{"compound": "orthorhombic Ge2 Si2 Ta1 Ti1", "space_group": "F222, orthorhombic", "method": "r²SCAN+SOC", "ΔE_f [eV atom⁻¹]": -0.4}
{"compound": "rhombohedral Li4 P2 Zn1", "space_group": "R-3m, rhombohedral", "method": "DFT (PBEsol)", "ΔE_f [eV atom⁻¹]": -0.5}
{"compound": "cubic Ca1 O4 Y2", "space_group": "Fd-3m, cubic", "method": "DFT (PBEsol)", "ΔE_f [eV atom⁻¹]": -3.5}
{"compound": "Gd6UO12", "space_group": "R-3", "method": "DFT (r2SCAN)", "ΔE_f [eV atom⁻¹]": -3.8}
{"compound": "rhombohedral Co4 Ni1 S8 V1", "space_group": "R3m, rhombohedral", "method": "MACE-MPA-0 (machine-learned potential)", "ΔE_f [eV atom⁻¹]": -0.5}
{"compound": "tetragonal Ga1 Mn1 Sc1", "space_group": "P4/nmm, tetragonal", "method": "SevenNet-l3i5 (machine-learned potential)", "ΔE_f [eV atom⁻¹]": -0.4}
{"compound": "MnAu4Zn3", "space_group": "I4/mmm", "method": "MACE-MPA-0 (machine-learned potential)", "ΔE_f [eV atom⁻¹]": -0.2}
{"compound": "cubic Co2 Pb1 Sn3", "space_group": "Pn-3m, cubic", "method": "DFT (r2SCAN)", "ΔE_f [eV atom⁻¹]": 0.2}